First-principles data

HSE06 run on PtAlO4 [I41md, tetragonal] finished: D(E) averaged from about 0.4 eV below to about 0.4 eV above EF = 0.387 states/eV per atom
r²SCAN run on CmO2 [Fm-3m, cubic], In_Cm, 1/8 substitution (remark: doubtful) finished: D(E) averaged from about 0.4 eV below to about 0.4 eV above EF = 0.560 states/eV per atom, degree of spin polarisation around EF = 99.98 %
r2SCAN+SOC run on ε-TiO (remark: doubtful: the average over energy may be far from the value at the Fermi level itself, and can even change the other way) finished: D(E) averaged from about 0.4 eV below to about 0.4 eV above EF = 0.178 states/eV per atom
optB86b-vdW run on Cu3SbSe4 [I-42m], Ag substituting for Cu (site 1 of 2), 1 in 12 finished: D(E) averaged from about 0.4 eV below to about 0.4 eV above EF = 0.374 states/eV per atom